B1 potassium fluoride by SevenNet-0 (machine-learned potential) => VRH shear modulus G 13.24 GPa, polycrystalline Young's modulus (Hill) 33.82 GPa, stiffness matrix element C11 48.81 GPa, stiffness matrix element C12 13.59 GPa, stiffness matrix element C44 10.92 GPa, Poisson's ratio (Hill) 0.277 [measured: shear modulus 16.4 GPa, Young's modulus 41 GPa, C11 65.6 GPa (NaCl structure, single crystal, 298 K, adiabatic, ultrasonic), C12 15.2 GPa (cubic, single crystal, 295 K), C44 12.32 GPa (cubic, single crystal, 295 K), Poisson's ratio 0.275 (rock salt, 295 K, Hill average of single-crystal constants, ultrasonic pulse)]
cubic mercury monochloride (HgCl) (space group Pm-3m, #221) by PET-OMat-S (machine-learned potential) (remark: doubtful: it includes the strain energy of another functional's geometry) => formation energy per atom -0.21 eV per atom [measured: HgCl (calomel, I4/mmm): formation enthalpy -0.6877 eV/atom (298.15 K)]